Calculated properties

Formula & System & Theory & Remark & Shift of the highest occupied level from its position in the polar Pca2_1 film, using anion alignment [eV] & ΔE_CBM vs polar Pca21 film (anion alignment) [eV] \\
\hline
monoclinic (P21/c) HfO2 with Ti on 6.25% of the cation sites & clamped to the polar phase's (111) plane at +1% biaxial strain, in its own lowest orientation, one quasi-random Hf30Ti2O64 cell & HSE06 on r2SCAN+rVV10 geometries & not checked against measurements; the monoclinic phase is strongly distorted & -0.16 & 0.19 \\
Si-doped polar orthorhombic HfO2 (Pca2₁) with Si on 6.25% of cation sites & clamped to the polar phase's (001) plane at -1% biaxial strain, in its own lowest orientation, one quasi-random Hf30Si2O64 cell & HSE06 on r2SCAN+rVV10 geometries & not checked against measurements & 0.00 & 0.00 \\
Gd-doped tetragonal (P42/nmc) ZrO2 with Gd on 6.25% of cation sites and compensating vacancies on 1.56% of O sites & clamped to the polar phase's (111) plane at +2% biaxial strain, in its own lowest orientation, one quasi-random Zr30Gd2O63 cell & HSE06 on r2SCAN+rVV10 geometries & not checked against measurements; the tetragonal cell is distorted, and is tetragonal only on average; 4f levels left out & -0.07 & 0.40 \\
polar orthorhombic (Pca21) HfO2 & clamped to the polar phase's (101) plane at 0% biaxial strain, in its own lowest orientation & HSE06 on r2SCAN+rVV10 geometries & not checked against measurements & 0.00 & 0.00 \\
magnesium-doped HfO2, antipolar orthorhombic phase (Pbca), 3.12% of cation sites doped, 1.56% of oxygen sites vacant as compensation & clamped to the polar phase's (001) plane at -2% biaxial strain, in its own lowest orientation, one quasi-random Hf31MgO63 cell & HSE06 on r2SCAN+rVV10 geometries & not checked against measurements & -0.13 & -0.01 \\
tetragonal (P42/nmc) ZrO2 with Y on 6.25% of the cation sites and compensating vacancies on 1.56% of the O sites & clamped to the polar phase's (001) plane at +1% biaxial strain, in its own lowest orientation, one quasi-random Zr30Y2O63 cell & HSE06 on r2SCAN+rVV10 geometries & not checked against measurements & -0.10 & 0.59 \\
Pca2₁ Hf0.5Zr0.5O2 with 6.25% Y on cation sites, compensated by vacancies on 1.56% of O sites & clamped to the polar phase's (001) plane at -2% biaxial strain, in its own lowest orientation, one quasi-random Hf15Zr15Y2O63 cell & HSE06 on r2SCAN+rVV10 geometries & not checked against measurements & -0.07 & -0.04 \\